Calculations on the barium tin lead oxide Ba<sub>2</sub>SnPbO<sub>6</sub> (Fm-3m) with r2SCAN yield a lowest ω<sub>opt</sub>(Γ) (< 0 if imaginary) of -103.9 cm-1.
With LDA, we obtain for GeBi<sub>2</sub>Sb<sub>2</sub>Te<sub>7</sub> (P-3m1) (remark: doubtful: it includes the strain energy of another functional's geometry) a formation energy per atom of -0.1 eV per atom.
With PBEsol, we obtain for SnCdSeTe (P4/mmm) (remark: without LO-TO splitting) a highest Γ-point phonon frequency of 141 cm-1.
With HSEsol, we obtain for Mo2VWS8 (P-6m2) a magnetic moment of 0.1 Bohr magnetons per atom.
With r2SCAN, we obtain for the Co-Ni compound Co<sub>3</sub>Ni (P6<sub>3</sub>/mmc) (remark: doubtful: it includes the strain energy of another functional's geometry) a total energy with respect to the P2/m structure of -25.66 meV per atom.
With r2SCAN, we obtain for CaPbZrHfO<sub>6</sub> (I-4) (remark: doubtful: it includes the strain energy of another functional's geometry) a formation energy per atom of -3.2 eV per atom.
Calculations on the Ti-Co-Ag-Al compound TiCoAgAl (P4mm) with PBE yield a formation energy per atom of -0.3 eV per atom.
Calculations on CdHgSTe (P2) with HSE06@PBE yield a calculated minimum vertical band gap of 0.863 eV.
Calculations on WMoS<sub>2</sub>Se<sub>2</sub> (P3m1) (biaxial ε<sub>∥</sub> = -0.5%, (0001) plane) with PBE+D3(BJ) yield a V/N of 18 Å³ per atom.
With rSCAN, we obtain for the strontium aluminum zirconium oxide SrAl<sub>2</sub>ZrO<sub>6</sub> (P4/mmm) a harmonic average of the effective mass of holes over crystal directions of 0.811 m_e.
With PET-MAD-S 1.6 (machine-learned potential), we obtain for the zirconium tin nitride ZrSn<sub>2</sub>N<sub>4</sub> (Pm) a Hill-averaged shear modulus G<sub>H</sub> of 25.36 GPa and a modulus of elasticity (Hill average) of 70.13 GPa.
With Tersoff (force field), we obtain for B3 ZnO (biaxial ε<sub>∥</sub> = -3%, (110) plane) an energy difference ΔE with respect to the unstrained lattice of 4.939 meV per atom and an avg. in-plane stress (+ = tension) of -1.698 GPa.